GGA-PBEsol run on PdCo2NiGe2 (P3m1, No. 156) finished: lattice constant a = 3.993 Å, cell parameter along the c axis = 5.233 Å, mass per unit volume = 9.843 g/cm^3, mean NN distance = 2.404 Å, shortest interatomic contact = 2.309 Å
r²SCAN run on Mo2Ga2C (P6_3/mmc, No. 194), Ti atom occupying a Mo lattice site (Ti_Mo), sublattice concentration 1/16 finished: lattice constant a = 3.040 Å, cell parameter along the c axis = 18.02 Å, doped-site bond distance d_avg, averaged over the 3 nearest neighbours = 2.096 Å, ΔV_atom/V_atom = 0.056 %
r²SCAN run on Ga3AlSb4 (P-4m2), In substituting for Ga (site 1 of 2), 1 in 12 finished: lattice constant a = 4.369 Å, cell parameter along the c axis = 12.31 Å, doped-site bond distance d_avg, averaged over the 4 nearest neighbours = 2.789 Å, ΔV_atom/V_atom = 1.296 %
r²SCAN run on BaCaF2 (R-3m, No. 166) finished: lattice constant a = 4.392 Å, cell parameter along the c axis = 18.90 Å, mass per unit volume = 3.397 g/cm^3, mean NN distance = 2.358 Å, shortest interatomic contact = 2.247 Å